Simulation summary

potassium chromite (P63/mmc), (11-20)-oriented surface, 6.1 Å slab | PBEsol (remark: not the ground state) | surface energy γ: 0.98 J m⁻²
Hf2TeS3Cl4 (Cm) | rev-vdW-DF2 (remark: doubtful) | conduction-band effective mass: 0.78 m_e
NaCdAs (F-43m), (110) surface, 13.8 Å film | PBEsol | surface energy γ: 0.39 J m⁻²
SiSn (I213) | r2SCAN | density of states within about 0.2 eV of the Fermi energy: 0.347 states/eV per atom
Zr2PdSb3 (P-4m2) | N12 | calculated energy band gap: 0.00 eV
NiSi2P3 (Imm2), (100) surface, 5.2 Å film | LDA | E_vac − E_F: 5.36 eV
LaBrI2 (P21/m), (001) surface, 22.5 Å film | r2SCAN+SOC (remark: doubtful: it includes the strain energy of another functional's geometry) | surface energy γ: 0.05 J m⁻²
LaPtGe2 (Cmcm), (001)-oriented surface, 11.0 Å slab | PBEsol | density of states within about 0.2 eV of the Fermi energy: 0.561 states/eV per atom
BaZnP (C2/m), (010)-oriented surface, 12.5 Å slab | r2SCAN+SOC | calculated energy band gap: 0.16 eV
MgAs2O6 (P-31m), Va_As^×, 27-atom supercell | r2SCAN | cell spin magnetic moment: 5 Bohr magnetons | max. atomic spin moment m_s: 0.624 Bohr magnetons
Th2Pd2In (P4/mbm), Ga substituting for In, 1 in 6 | PBEsol | density of states within about 0.4 eV of the Fermi energy: 0.705 states/eV per atom
MgCd2Te3 (Cc), Pb substituting for Cd (site 2 of 2), 1 in 12 | r2SCAN+rVV10+SOC (remark: doubtful: it includes the strain energy of another functional's geometry) | substitutional energy: 1.04 eV
Ti2Ta2Co (I4/mmm), Co_Ta^×, supercell size: 25 atoms, reference: pure elements | WC (remark: doubtful: it includes the strain energy of another functional's geometry) | formation enthalpy: -0.66 eV
La3Co3Sb (P63/m), (0001)-oriented surface, 8.5 Å slab | PBEsol | density of states within about 0.2 eV of the Fermi energy: 0.820 states/eV per atom | max. atomic spin moment m_s: 0.000 Bohr magnetons
MoAl12 (Im-3) | optB88-vdW (remark: doubtful) | density of states within about 0.4 eV of the Fermi energy: 0.314 states/eV per atom
PdAu4Ag3, (100)-oriented film, t_film ≈ 10 Å, surface ∥ parent {110}_tet, Cd replacing the outermost Ag | PBEsol | calculated energy band gap: 0.00 eV
MoAl (P4/nmm), (100)-oriented surface, 4.8 Å slab | WC (remark: doubtful: it includes the strain energy of another functional's geometry) | surface energy γ: 2.81 J m⁻²
CaNi2Cu4 (I4/mmm), (101) surface, 7.6 Å film | r2SCAN+rVV10 | surface energy γ: 1.98 J m⁻²
Ta3Nb3Co7 (R3m), Sn substituting for Ta (16-fold site), 1 in 12 | SevenNet-0 (machine-learned potential) | substitutional energy: 0.60 eV
InGaAl3P5 (Imm2) | MACE-MPA-0+D3(BJ) (machine-learned potential) (remark: without LO-TO splitting) | maximum zone-center phonon frequency (no LO-TO splitting): 450 cm-1
Al5P3As2 (C2), (100)-oriented surface, 17.6 Å slab | HISS (remark: doubtful: it includes the strain energy of another functional's geometry) | surface energy γ: 1.72 J m⁻²
CdSnZn2Te4 (C2/m) | PET-OMat-S (machine-learned potential) | isotropic shear modulus μ (Hill approximation): 20.84 GPa | aggregate Young's modulus Y (VRH): 54.42 GPa | ν_H: 0.305 | longitudinal wave velocity of the polycrystalline aggregate: 3.340 km/s | S-wave velocity of the polycrystalline material: 1.768 km/s | elastic-constant Debye temperature T_D: 195.7 K
Sr5InGa5 (P-6m2), Va_Ga^× (4-fold site), supercell size: 33 atoms, reference: pure elements | PET-OMAD-S (machine-learned potential) | formation enthalpy: 1.45 eV
Sr2Bi2O7 (Imma) | revPBE0+SOC | calculated maximum bandgap in the neighbourhood of the Fermi energy: 2.548 eV | calculated energy separation between the highest filled and lowest empty states: 2.548 eV
HfSnS3Se (P-1), P_Se, 1-in-4 replacement | SevenNet-l3i5+D3(BJ) (machine-learned potential) | substitutional energy: 1.76 eV
CaCo4Sn6 (I-42m) | BLYP | density of states within about 0.4 eV of the Fermi energy: 0.482 states/eV per atom
Na2AgPO4 (I-42m), (100)-oriented surface, 9.6 Å slab | HSE06 | electron affinity (EA): 3.09 eV
D019 Fe3Ga (P63/mmc), Pt substituting for Fe, 16.7% Pt | r2SCAN | unit cell dimension a: 5.261 Å | c lattice constant: 4.264 Å | avg. dopant–NN distance (12 neighbors): 2.646 Å | relative change in mean atomic volume: 5.636 %
BaMgS2O8 (R-3), Va_S^×, supercell size: 48 atoms, reference: pure elements | LDA (remark: doubtful: it includes the strain energy of another functional's geometry) | formation enthalpy: 13.96 eV
scheelite lutetium orthovanadate, Ca_Lu, 1-in-4 replacement | BEEF-vdW | cell spin magnetic moment: 0.999 Bohr magnetons | max. atomic spin moment m_s: 0.097 Bohr magnetons
Ta4IrC2 (P21/m), neutral Ta vacancy (15-fold site), 28-atom cell, from the pure elements | HSE06 (remark: doubtful: it includes the strain energy of another functional's geometry) | formation enthalpy: 4.21 eV
TaIr2 (Cmmm), (010)-oriented surface, 18.0 Å slab | SCAN+rVV10 (remark: doubtful: it includes the strain energy of another functional's geometry) | surface energy γ: 3.70 J m⁻²